Rb4WO5 (rubidium tungsten oxide) in I4, with the lattice vectors of Cs4WO5 by DD-PBE0 → calculated energy band gap 5.4 eV